r2SCAN+rVV10 predicts that a 5-atom Ag cluster on bare CoSi2(111), ending in a Si-Co-Si trilayer (lowest flat-lying form) has a minimum Ag–Ag distance within the cluster of 2.78 Å, a d$_{min}$(Si_surf) of 2.54 Å, a total Bader charge of the cluster of 0.01 e, a net spin magnetization of the cluster by Hirshfeld partitioning of 0.0 μ_B and an energy to detach the cluster from the support with its shape held frozen (positive if bound) of 10.11 eV.
r2SCAN+rVV10 gives a 2-atom Ag cluster on bare C54-TiSi$_2$(001) (lowest form found, including any reaction with the surface) (remark: may include a change of the surface itself; it reacts with the surface, and a lower structure may well be missing; the thin slab distorts; the surface is metastable, as it has a lower form) a minimum Ag–Ag distance within the cluster of 2.87 Å, a d$_{min}$(Si_surf) of 2.46 Å, a total Bader charge of the cluster of -0.66 e, a net spin magnetization of the cluster by Hirshfeld partitioning of 0.0 μ_B and an energy to detach the cluster from the support with its shape held frozen (positive if bound) of 4.07 eV.
r2SCAN+rVV10 predicts that a 6-atom Ag cluster on the β-Si$_3$N$_4$(10$\bar{1}$0) surface terminated by 4.5 NH$_2$ and 4.5 NH per nm² (lowest heaped or upright form) (remark: may include a change of the surface itself) has a minimum Ag–Ag distance within the cluster of 2.56 Å, a d$_{min}$(N_surf) of 2.30 Å, a total Bader charge of the cluster of -0.16 e, a net spin magnetization of the cluster by Hirshfeld partitioning of 0.0 μ_B and an energy to detach the cluster from the support with its shape held frozen (positive if bound) of 4.50 eV.